DFT results

- YGaO₃ (Pm3̄m, no. 221): RPA@r2SCAN enthalpy of formation -2.78 eV atom⁻¹
- SrGa₂Te₄ (Cccm, no. 66): DFT (r2SCAN) enthalpy of formation -0.89 eV atom⁻¹
- WCo3Al2 (P4/mmm): TM enthalpy of formation -0.38 eV atom⁻¹
- ordered Ga₀.₇₅Al₀.₂₅As (P3m1, no. 156): DFT (PBEsol) enthalpy of formation -0.34 eV atom⁻¹
- Zn₂SnTe₃ (P3̄m1, no. 164): hybrid DFT (HSE06) enthalpy of formation -0.28 eV atom⁻¹
- PdCuSn (P4/nmm): DFT (LDA) (remark: doubtful: it includes the strain energy of another functional's geometry) enthalpy of formation -0.21 eV atom⁻¹
- C₆H₄ClNO (P2₁, no. 4): rVV10 enthalpy of formation -0.06 eV atom⁻¹
- Zn₂LaSi₂ (P4/mmm, no. 123): MS2 (remark: doubtful: it includes the strain energy of another functional's geometry) enthalpy of formation -0.33 eV atom⁻¹